{"compound": "RbGd2Ag3Te5", "space_group": "Cmcm", "method": "r²SCAN+rVV10", "VBM-referenced center of mass of the occupied Gd 4f partial DOS [eV]": -5.62, "tellurium 5s occupation number per atom": 1.8, "VBM-referenced center of mass of the occupied Te 5s partial DOS [eV]": -11.04, "tellurium 5p occupation number per atom": 4.7, "VBM-referenced center of mass of the occupied Te 5p partial DOS [eV]": -2.46}
{"compound": "Th2LiRb3Te6", "space_group": "C2/m, #12", "method": "r²SCAN+rVV10", "VBM-referenced center of mass of the occupied Te 5s partial DOS [eV]": -9.49, "tellurium 5p occupation number per atom": 4.8, "VBM-referenced center of mass of the occupied Te 5p partial DOS [eV]": -1.12}
{"compound": "CsKSnTe2Se", "space_group": "P-1", "method": "r²SCAN+rVV10", "VBM-referenced center of mass of the occupied Se 4p partial DOS [eV]": -1.34}
{"compound": "CdPb2Cl6", "space_group": "Pnnm, #58", "method": "r²SCAN+rVV10", "VBM-referenced center of mass of the occupied Cl 3p partial DOS [eV]": -2.00}
{"compound": "RbGdZnSe3", "space_group": "Cmcm", "method": "r²SCAN+rVV10", "VBM-referenced center of mass of the occupied Zn 3d partial DOS [eV]": -6.40, "selenium 4p occupation number per atom": 4.9, "VBM-referenced center of mass of the occupied Se 4p partial DOS [eV]": -1.71}
{"compound": "Tl6ICl5", "space_group": "C2/m, #12", "method": "r²SCAN+rVV10", "VBM-referenced center of mass of the occupied Cl 3p partial DOS [eV]": -2.35}
{"compound": "PaRb2Cl6", "space_group": "P-3m1, #164", "method": "r²SCAN+rVV10", "VBM-referenced center of mass of the occupied Cl 3p partial DOS [eV]": -4.16}
{"compound": "Np2Cs3Br9", "space_group": "R-3c, #167", "method": "r²SCAN+U", "VBM-referenced center of mass of the occupied Br 4p partial DOS [eV]": -2.30}
{"compound": "SnCs2Te3", "space_group": "P-1, #2", "method": "r²SCAN+rVV10", "VBM-referenced center of mass of the occupied Te 5s partial DOS [eV]": -9.89, "tellurium 5p occupation number per atom": 4.7, "VBM-referenced center of mass of the occupied Te 5p partial DOS [eV]": -1.11}
{"compound": "CdDyCsTe3", "space_group": "Cmcm, #63", "method": "r²SCAN+rVV10", "VBM-referenced center of mass of the occupied Te 5s partial DOS [eV]": -10.50, "tellurium 5p occupation number per atom": 4.9, "VBM-referenced center of mass of the occupied Te 5p partial DOS [eV]": -1.83}
{"compound": "ThLiKTe3", "space_group": "P21/m, #11", "method": "r²SCAN+rVV10", "VBM-referenced center of mass of the occupied Te 5s partial DOS [eV]": -9.74, "tellurium 5p occupation number per atom": 4.7, "VBM-referenced center of mass of the occupied Te 5p partial DOS [eV]": -1.32}
{"compound": "K3Bi2ScTe6", "space_group": "C2/m", "method": "r²SCAN+rVV10", "VBM-referenced center of mass of the occupied Sc 3d partial DOS [eV]": -1.55, "tellurium 5s occupation number per atom": 1.8, "VBM-referenced center of mass of the occupied Te 5s partial DOS [eV]": -10.00, "tellurium 5p occupation number per atom": 4.8, "VBM-referenced center of mass of the occupied Te 5p partial DOS [eV]": -1.51}